With r²SCAN, we obtain for Y$_{2}$Co$_{3}$Ga$_{9}$ in Cmcm a shear modulus of elasticity of 76 GPa and an elastic modulus of 189 GPa.
With r²SCAN, we obtain for the (001) surface of SrRuO$_{3}$ (monostrontium ruthenate) in Pnma a specific surface energy of 1.35 J/m².
Calculations on Sc$_{3}$SiTe$_{2}$ in P$\bar{3}$m1 with r2SCAN+rVV10 yield a shear modulus of elasticity of 44 GPa and an elastic modulus of 110 GPa.
With PET-MAD, by classical dynamics at 300 K, we obtain for CuTaO$_{3}$ in C2/m (temperature: 1600) a coefficient of linear thermal expansion (CLTE) at 300 K from MD simulations using a universal machine-learning potential of 1.3 ppm/K.
Calculations on Cu2MgSiTe4 in I-42m (start: HSE06) with GW (G₀W₀@HSE06) yield a calculated bandgap of 1.74 eV.
Calculations on the (102) surface of NiPdAl2 in P4/mmm (no spin) with r²SCAN yield a work function φ of 4.82 eV.
Calculations on the (112) surface of Fe13Ir3 in P4/mmm with r²SCAN yield a specific surface energy of 2.68 J/m².
Calculations on CsI$_{4}$ in P2$_{1}$/c with r2SCAN+rVV10 yield a crystal density of 4.66 g/cc, a formation energy with respect to competing phases of -7 meV per atom and a cohesive energy of 2.09 eV per atom.
Calculations on zinc-blende magnesium selenide in F$\bar{4}$3m (start: r²SCAN) with GW (G₀W₀@r2SCAN) yield a calculated bandgap of 4.64 eV. Experiment gives it a band gap of 4.05 eV (zinc blende, 300 K).
With r²SCAN, we obtain for the (20-1) surface of Zn16Si16CSb31 in C2 a specific surface energy of 0.68 J/m².
Calculations on Cu at an interstitial site in MgHg$_{2}$CdTe$_{4}$ in I$\bar{4}$2m with a hydrogen-like model (on r2SCAN+rVV10's band mass) (remark: a hydrogen-like estimate) yield a defect donor level below the conduction band edge of 0.01 eV and a depth of the defect's deepest level from the nearer band edge of 0.01 eV.
With r2SCAN+rVV10, we obtain for BiMg$_{2}$FeO$_{6}$ in R3 an enthalpy of formation of -1.98 eV per atom.